compound & symmetry & system & method & Ir Mössbauer isomer shift with respect to iridium metal [mm/s] \\
\hline
Ga$_{5}$Ir$_{2}$Ca & Immm & 193Ir Mössbauer effect & r²SCAN & 0.58 \\
Ga$_{5}$IrCa & P4/mmm & 193Ir Mössbauer effect & r²SCAN & 0.13 \\
Ba6IrO2 & C2/c & 193Ir Mössbauer spectrum & r²SCAN+rVV10 & 2.85 \\
CrCoIr2 & Cmcm & 193Ir Mössbauer spectrum & r²SCAN & 0.79 \\